Computed values

Ti$_2$PBr in #187 | DFT-PBE | cell parameter a: 3.368 angstrom | cell length c: 6.924 angstrom | mass per unit volume: 5.044 g/cm³ | mean distance to the closest neighbouring atom: 2.541 angstrom | mean interatomic distance between bromine and its 6 nearest neighbouring atoms: 2.740 angstrom
CaLa in P4/mmm, 1 + 1 superlattice | RPBE | ρλ figure of merit for c-axis transport: 19.67 10⁻¹⁶ Ω m²